GePt2Sc [P63/mmc] / r²SCAN / volume per atom: 17 Å³/atom
lanthanum cobaltite [Pnma] / r²SCAN / theoretical density: 7.40 g cm⁻³; vs expt.: LaCoO3 (perovskite, R-3c): density 7.3 g/cm³ (from unit-cell volume)
KNaPdTe2 [Pmmn] / r²SCAN / formation energy from the elements: -0.9 eV/atom
MgMn2NaSe4 [I-4] / r²SCAN / volume per atom: 27 Å³/atom
NiFeF6 [C2/m] / r2SCAN+U / magnetization M: 0.2 μB/atom
Ca3Cl3P [Pm-3m] / HSE06 / theoretical min. direct gap: 2.78 eV
Mo3S3Sn [P63/m] / r2SCAN+rVV10 / volume per atom: 18 Å³/atom
Au2Al [Pnma] / r²SCAN / magnetization M: 0.0 μB/atom
Al2CoSiTh [I4mm] / r²SCAN / bulk modulus B: 118 GPa
AsSc3Se3 [Pm-3m] / r²SCAN / formation energy from the elements: -1.8 eV/atom
Sb3Ti13 [Fm-3] / PBE / volume per atom: 18 Å³/atom
CuO2Rb3 [P42/mnm] / r2SCAN+rVV10 / magnetization M: 0.0 μB/atom